NiCp(NO) adsorbed on Ni(111) | rev-vdW-DF2 | shortest bond from adsorbate Ni to surface Ni: 2.41 Å | shortest bond from adsorbate N to surface Ni: 1.85 Å | shortest bond from adsorbate O to surface Ni: 2.00 Å | longest Ni-C bond length within the adsorbate: 2.14 Å | longest C-C bond length within the adsorbate: 1.44 Å | Ni-N bond length within the adsorbate: 1.82 Å